First-principles data

According to DFT-r2SCAN, tetragonal Sr3Zn (P4/mmm) has a volume of 41.9 Å³/atom. At the DFT-PBEsol level, monoclinic Pd2NiSi4 (C2/m) (uniaxially strained by -0.8% along [100]) (remark: doubtful: it relaxed to a cell whose proportions differ from the given one's by over 8%) shows a volume of 14.6 Å³/atom. According to PET-OMat-S (machine-learned potential), orthorhombic zirconium monoboride (Pnma) has a volume of 13.6 Å³/atom. At the PET-OMAD-S (machine-learned potential) level, rhombohedral Ag3Cu2NiIn2 (R3m) (under 20 GPa) shows a volume of 13.7 Å³/atom.